First-principles data

formula & space group & theory & N(E_F) [per eV per atom] \\
\hline
LaMg6Zn4 & P-6m2, no. 187 & DFT (r2SCAN) & 0.26 \\